First-principles data

HgCd2Te3 [Cc], electrons; HSE06 with spin–orbit coupling; Seebeck coefficient at 900 K (doping 1e+18 per cm³) -300 μV/K; Seebeck coefficient at 900 K (doping 1e+19 per cm³) -139 μV/K
stillwellite-type CaBPO5, holes in the valence band; r2SCAN with spin–orbit coupling; Seebeck coefficient at 300 K (doping 1e+18 per cm³) 659 μV/K; Seebeck coefficient at 300 K (doping 1e+19 per cm³) 462 μV/K; Seebeck coefficient at 300 K (doping 1e+20 per cm³) 270 μV/K; Seebeck coefficient at 300 K (doping 1e+21 per cm³) 93 μV/K
BaSrO4 [C2/m], holes in the valence band; r2SCAN with spin–orbit coupling; Seebeck coefficient at 900 K (doping 1e+18 per cm³) 888 μV/K; Seebeck coefficient at 900 K (doping 1e+19 per cm³) 690 μV/K; Seebeck coefficient at 900 K (doping 1e+20 per cm³) 492 μV/K; Seebeck coefficient at 900 K (doping 1e+21 per cm³) 299 μV/K
Ba3SiS5 [Pnma]; r2SCAN+rVV10; percent change of axes for 1 percent of volume (a) 0.41; percent change of axes for 1 percent of volume (b) 0.20; percent change of axes for 1 percent of volume (c) 0.39
Co3Fe [Fm-3m], Co 2p, reference: CoTe2, in space group 164; r2SCAN; binding energy from the Fermi level 778.68 eV; binding energy shift 0.62 eV; initial state part of the shift 1.27 eV; screening part of the shift -0.65 eV
calcite-type AlBO3 [R-3c], at 300 K; r2SCAN; frequency below which heat is carried (50%) 211 cm-1; frequency below which heat is carried (90%) 376 cm-1
layered α-AlLiO2, at a temperature of 600 K; r2SCAN; median free path (heat carriers) 4.4 nm; median speed (heat carriers) 5.5 km/s; median lifetime (heat carriers) 0.83 ps
Cd4Te3Se [Pmm2]; r2SCAN+rVV10; mean on site force constant (Cd) 79 N/m; mean on site force constant (Te) 108 N/m; mean on site force constant (Se) 107 N/m